DFT results

LAK on r2SCAN geometries gives an O atom (bonded to 2 In and 2 Zn; 3.25 Å from the defect) at an O vacancy (charge 0; the missing O was bonded to 3 In and 1 Zn; nearest metals Zn at 1.6 Å, In at 2.0 Å, In at 2.2 Å, In at 2.4 Å and In at 3.6 Å) in amorphous InGaZnO_x (In/Ga/Zn molar ratio 5/1/3) (remark: such values missed their lab check; a learned potential made the glass; it may ionize in a larger cell) a quadrupole coupling C_Q of ¹⁷O of 2.55 MHz.
GGA-PBEsol predicts that Ag lattice diffusion in face-centred cubic Cu (remark: the same calculation in r2SCAN missed its lab check) has an energy of the substitutional Ag above the most stable state of Ag there of 0.00 eV and an energy of the pair of substitutional Ag and a vacancy on Cu sites above the most stable state of Ag there of 1.11 eV.
HSE predicts that a B atom occupying an O lattice site (B_O) in monoclinic HfO2 [P21/c] (4e site, 3 Hf + 1 O neighbors, mean distance 2.19 Å) has a distance from the B atom to its nearest neighbour, O (charge 0) of 1.49 Å, a displacement of the B atom from the lattice site (charge 0) of 1.18 Å, a distance from the B atom to its nearest neighbour, O (charge -1) of 1.57 Å, a displacement of the B atom from the lattice site (charge -1) of 1.17 Å, a distance from the B atom to its nearest neighbour, Hf (charge -3) of 2.15 Å and a displacement of the B atom from the lattice site (charge -3) of 0.95 Å.
HSE gives polar o-Hf0.5Zr0.5O2 co-doped on the cation sublattice with Sc (6.25%) and W (3.12%) (fully relaxed, single Zr15Hf14Sc2WO64 SQS) (remark: not checked against measurements) a mean optical permittivity of 4.59.
PBE0-D3(BJ) on r2SCAN+rVV10 geometries predicts that the reaction Si-CH3 + H2O → Si-OH + CH4 of one molecule with one Si-CH3 bond in methylated silica glass (SiCOH) with three Si atoms for every two methyl groups (simulation cell Si27C18O45H54) (attack at the Si of one SiO3C1 unit, 1.84 Å bond taken as typical, leaving C attached to 3 H and 1 Si at 109°, 110° and 113° to this bond) (remark: barely checked against measurements; the glass is a bond-switching model; probably about 0.2 eV too low, to judge by coupled cluster on molecules) has a transition-state energy (relative to the free gas and the empty glass) of 1.86 eV and an activation barrier (from the molecule's lowest state beside the bond) of 2.19 eV.
transition-state theory on r2SCAN+rVV10 predicts that tricarbonyl(trimethylenemethane)ruthenium adsorbed on a full inhibitor layer of bis(dimethylamino)dimethylsilane (bound by SiMe2(NMe2)2 + H* → SiC4H12N* + C2H7N; 3.1 per nm²), less one molecule per cell, on amorphous Ta2O5 with 4.7 OH per nm² (1.27 nm² cell) (remark: not checked against measurements; one patch of a glass that a learned potential made; the slab has a lower form; with estimated vibrations) has a log10 of the rate constant of molecular desorption in s⁻¹ (150 °C) of 12.6.
RPBE predicts that Au_2 supported on the 0.25 ML (2×2) phase of hcp-bound O on Ru(0001) (non-reacted adsorption configuration) (remark: the same calculation in r2SCAN+rVV10 missed its lab check) has an energy of the heaped or upright form less the flat-lying form of 0.48 eV.
r²SCAN predicts that a stack of SiO2 on Si(001) (interface 1) (remark: one small model of the interface; the same calculation in HSE06 missed its lab check) has a valence band offset (VBM of Si less that of amorphous SiO2) of 3.01 eV and a conduction band offset (CBM of amorphous SiO2 less that of Si) of 2.59 eV.
LC-ωPBE-D3(BJ)/SMD//B3LYP-D4 predicts that Ga-O bond cleavage by HCl in aqueous solution in Ga(OH)2(H2O)-OSn(OH)3 (a cluster model for In, Ga, Zn or Sn oxides such as IGZO or ITO) (3 additional explicit water molecules, 1 M preassociated etchant, incoming ligand binds to the metal first) (remark: this method missed its lab check; the vibrations don't confirm a saddle; the metal has fewer neighbors than in many solids, so may react far more easily than its film; the metal may hold too few waters; ωB97M-V's barriers on metals are below measured ones; forms with a further bridge, which can be much lower, were left out) has a Gibbs energy barrier at 25 °C (largest rise from the reactants or any minimum reached first) of 20.1 kJ/mol and a log10 of the Eyring rate per bond in s⁻¹ (25 °C, 1 mol/L of preassociated etchant) of 9.3.
PBE0-D3(BJ)//ωB97X-D3(BJ) predicts that the gas-phase dissociation Ti(NMe2)2(OH) → Ti(NMe2)(OH) + NMe2 (remark: not checked against measurements) has a bond dissociation energy at 0 K of 3.44 eV.
ωB97M-V//ωB97X-D3(BJ) predicts that the gas-phase dissociative ionization e⁻ + SnH2(SiH3) → SnH(SiH3) + H⁺ + 2 e⁻ (remark: not checked against measurements) has a thermochemical threshold energy at 0 K of 15.60 eV.
r²SCAN predicts that a B atom occupying an O lattice site (B_O) in HfZrO4 [P21] (ordered alloy, 2a site coordinated by 2 Zr, 1 Hf and 1 O at an average distance of 2.21 Å) has a distance from the B atom to its nearest neighbour, O (charge +2) of 1.46 Å, a displacement of the B atom from the lattice site (charge +2) of 1.37 Å, a distance from the B atom to its nearest neighbour, O (charge +1) of 1.49 Å, a displacement of the B atom from the lattice site (charge +1) of 1.27 Å, a distance from the B atom to its nearest neighbour, O (charge 0) of 1.50 Å and a displacement of the B atom from the lattice site (charge 0) of 0.97 Å.
GGA-PBEsol predicts that C on S's site next to a vacancy of S in 2H-MoS2 [P63/mmc] (2H polytype, at the measured lattice, charge -2, C3v symmetry) has a mean distance from C to 3 Mo neighbours (for the defect's C) of 1.971 Å.
PBEsol on r2SCAN+rVV10 geometries gives a shorted capacitor of wurtzite ZnO (0001) between Al(111) electrodes (8 cation planes thick, fcc Al strained to fit the film, single domain) (remark: not checked against measurements; an electrode reconstructed; an interface reacted; sensitive to the k-mesh; carriers spilled into the film in r2SCAN+rVV10, so barriers and fields reflect a pinned band edge, not the interface) an out-of-plane electric field in the film (negative if it opposes the polarization) of 0.1 MV/cm.
r2SCAN+rVV10 predicts that the etch step (*Si)(*SiH)2SiH + HF(g) + H2O(g) → (*Si)(*SiH)2SiF + H2(g) + H2O(g) (HF replacing H, with H2O as the proton's relay) on H-Si(110) surface with each top Si atom singly terminated (periodic slab with a lateral area of 1.25 nm²) (remark: its k-points omit Γ, so the gap may be too wide) has a highest occupied level of the slab (before the step, relative to vacuum) of -5.31 eV, a lowest unoccupied level of the slab (before the step, relative to vacuum) of -3.23 eV and a highest occupied level of the slab (after the step, with any gaseous product gone, relative to vacuum) of -5.45 eV.
optB88-vdW//rev-vdW-DF2 gives CCHCHCCHC(C)O* dissociation to CCHCHCCHCC* + O* at the (211) surface of rhodium (remark: not checked against measurements) a reaction energy (each species adsorbed separately) of -0.22 eV.
scalar-relativistic CCSD(T) gives a single gas-phase pair of neutral He and As atoms (most stable electronic state found, E = 0 for the dissociated atoms) (remark: not checked against measurements) an interaction energy (2.2 Å apart) of 0.568 eV, an interaction energy (2.4 Å apart) of 0.306 eV, an interaction energy (2.6 Å apart) of 0.161 eV, an interaction energy (2.8 Å apart) of 0.082 eV and an interaction energy (3 Å apart) of 0.040 eV.
RPBE//rev-vdW-DF2 gives V4P3 [Cmcm] (remark: not checked against measurements) a harmonic free energy of formation at 200 °C (from solid V and black phosphorus) of -0.805 eV/atom, a harmonic free energy of formation at 300 °C (from solid V and black phosphorus) of -0.797 eV/atom and a harmonic free energy of formation at 400 °C (from solid V and black phosphorus) of -0.789 eV/atom.
r2SCAN+rVV10 gives a single Sb adatom on bare TiN(100) (unreacted with the surface) (remark: this method missed its lab check) a binding energy against the free atom (positive if bound) of 2.68 eV.
B2GP-PLYP-D3(BJ)//ωB97X-D3(BJ) predicts that the gas-phase dissociative ionization e⁻ + GeMe3(OiPr) → GeMe3 + OiPr⁺ (rearranged) + 2 e⁻ (remark: not checked against measurements) has a thermochemical threshold energy at 0 K of 9.74 eV.
ωB97M-V//r2SCAN+rVV10 gives SiCl4 on dehydrated amorphous SiO2 with strained, exposed Si and 1.4 free OH/nm² (coverage 0.69 per nm², reacted: split into SiCl3 (on O) and Cl (on Si), 1 Si-Cl bond opened) (remark: the same calculation in r2SCAN+rVV10 missed its lab check; one small patch, and a learned potential made the glass; the surface is metastable, as it has a lower form; other products may be lower) a reactive adsorption energy from the gas (negative if exothermic) of -3.32 eV.
r2SCAN-D4//PBE0-D3(BJ) gives the gas-phase reaction NiBr2 + NH3 → NiBr(NH2) + HBr (remark: not checked against measurements) a reaction enthalpy at 298 K of 99.2 kJ/mol.
HSE06 ΔSCF on r2SCAN geometries predicts that a pair made of a F atom occupying an O lattice site and a Si atom occupying an In lattice site (F_O–Si_In) in bixbyite In2O3 [Ia-3] (charge +2, on the In site with 6 O at 2.13 to 2.23 Å, atom: Si with 4 O at 1.67 to 1.70 Å, part of the defect) (remark: such values missed their lab check; the frozen core may make Si's shifts 10 to 20% too large) has a core-level Si 2p binding-energy shift (relative to Si on In's site at charge +1) of -0.10 eV.
LC-ωPBE-D3(BJ)/SMD//B3LYP-D4 predicts that the aqueous cleavage of the Ga-P bond of Ga(OH)2(H2O)-PH2 (a cluster model of GaP) by HF (4 further explicit waters, etchant at 1 mol/L, a path on which the metal first binds the new group) (remark: this method missed its lab check; the change with temperature is unreliable; the metal has fewer neighbors than in many solids, so may react far more easily than its film; the metal may hold too few waters; ωB97M-V's barriers on metals are below measured ones) has a log10 of the Eyring rate per bond in s⁻¹ (80 °C, 1 mol/L of etchant) of 4.4.